First-principles data

[r2SCAN+rVV10 and r2SCAN] GeO (Pmn21, #31): strongest IR peak position = 488 cm⁻¹, absolute infrared intensity of the most intense band = 581 km/mol, total infrared absorption intensity = 1735 km/mol, highest polar longitudinal optical phonon frequency = 705 cm⁻¹
[PBEsol + SOC] BiLa5Te4 (I4/mmm, #139): electrical resistivity along the a axis at 300 K = 26 micro-ohm cm, ρ (I ∥ c) at 300 K = 31 micro-ohm cm
[r²SCAN] ordered CuGa0.5Al0.5S2 (I-42m, #121): phonon cutoff frequency = 468 cm⁻¹, highest Γ-point LO phonon wavenumber = 467 cm⁻¹, centroid of the phonon DOS = 235 cm⁻¹, equivalent Debye temperature for the first phonon frequency moment = 450 K, largest phonon band gap = 44 cm⁻¹, E_ZPE = 43.6 meV per atom
[r2SCAN+U and HSE06] Ga2O9V4 (C2/c, #15): strongest IR peak position = 454 cm⁻¹, absolute infrared intensity of the most intense band = 2099 km/mol, total infrared absorption intensity = 14668 km/mol, highest polar longitudinal optical phonon frequency = 742 cm⁻¹